DFT results

compound, space group, system, functional, remark, lowest Γ-point phonon frequency excluding acoustic modes (imaginary reported as negative) [cm-1]
rhombohedral K2LiAs, "R3m, #160", -, HSEsol, -, 104.2
cubic ScZrRhCu, "F-43m, #216", at 6 GPa, PBEsol, -, 103.3
monoclinic Ca2ZrTiO6, "C2/m, #12", on the lattice of Sr2ZrTiO6, PBEsol, doubtful: two programs disagree under PBEsol, -57.21
hexagonal CsScTe2, "P6_3/mmc, #194", -, HSE06, -, 29.44
Ag3Cd2BiO6, C2/m, -, r2SCAN, -, 36.67
monoclinic AlGa3Se4Te2, "Cm, #8", -, HSE06, -, 42.30
tetragonal WMoVCrC2, "P4mm, #99", on the lattice of NbMoVCrC2, PBEsol, -, 121.2
Pb4SnSe2Te3, R3m, -, PBEsol, -, 32.18